Computed values

[r2SCAN+rVV10] ZrCp(NMe2)3 adsorbed on amorphous HfO2 with 6.7 F per nm², coverage 0.84 per nm², intact (remark: one small patch, and a learned potential made the glass; the surface is metastable, as it has a lower form): shortest bond from adsorbate N to surface Hf = 2.44 Å, shortest bond from adsorbate Zr to surface F = 2.27 Å, largest change in d(Zr–N) from the free to the adsorbed molecule = 0.218 Å, largest change in d(Zr–C) from the free to the adsorbed molecule = 0.052 Å, largest change in d(C–N) from the free to the adsorbed molecule = 0.036 Å